DFT results

gas-phase reaction Al(CH3CH(CH3)O)(CH3)2 + Si(OCH3)(OSiH3)3 → Al(CH3O)(CH3)2 + Si(OSiH3)3(OCH(CH3)2), second reactant: a molecular model of a methoxy group; surface modeled: silica
functional: collision-limit rate theory on ωB97M-V//ωB97X-D3(BJ)
remark: not checked against measurements; no saddle was found, and the real rate may be far lower; the pair has a much lower bound form, so the molecule may stay on the site instead
log10 of an upper bound on the fraction of collisions that lead to reaction at 100 °C in the high-pressure limit: -0.8
log10 of an upper bound on the fraction of collisions that lead to reaction at 200 °C in the high-pressure limit: -0.8
log10 of an upper bound on the fraction of collisions that lead to reaction at 300 °C in the high-pressure limit: -0.8
log10 of an upper bound on the fraction of collisions that lead to reaction at 400 °C in the high-pressure limit: -0.8